{"formula": "Hg3Bi", "sg": "Fm-3m", "xc": "r2SCAN meta-GGA", "mean Fermi velocity ⟨vF⟩ [10⁵ m/s]": 8.842}
{"formula": "MnCoPtNi", "sg": "Pmmm, orthorhombic", "case": "ε_biax = +3% in the (001) plane, all other strains zero", "xc": "DFT (PBEsol)", "mean Fermi velocity ⟨vF⟩ [10⁵ m/s]": 2.726, "maximum spin magnetic moment on a single atom [μB]": 3.187}
{"formula": "InAs", "sg": "P4/nmm, tetragonal", "xc": "vdW-DF-cx", "mean Fermi velocity ⟨vF⟩ [10⁵ m/s]": 5.149}
{"formula": "FePdNi2", "sg": "P4/mmm, tetragonal", "xc": "DFT-LDA", "remark": "doubtful", "mean Fermi velocity ⟨vF⟩ [10⁵ m/s]": 2.741}
{"formula": "Ag2CdTl", "sg": "Pmm2, orthorhombic", "case": "-1% strain applied along the [100] axis", "xc": "DFT (PBE)", "remark": "doubtful", "mean Fermi velocity ⟨vF⟩ [10⁵ m/s]": 9.869, "energy difference ΔE with respect to the unstrained lattice [meV per atom]": 0.342}
{"formula": "ordered Si0.5Ge0.5", "sg": "P2/c, monoclinic", "xc": "DFT (PBE)", "remark": "doubtful", "mean Fermi velocity ⟨vF⟩ [10⁵ m/s]": 10.72}
{"formula": "Sb", "sg": "Pm-3m", "xc": "LDA+SOC", "mean Fermi velocity ⟨vF⟩ [10⁵ m/s]": 15.09}
{"formula": "Ag2CuAl", "sg": "P3m1, trigonal", "case": "P = 5 GPa", "xc": "DFT-LDA", "remark": "doubtful", "mean Fermi velocity ⟨vF⟩ [10⁵ m/s]": 9.471}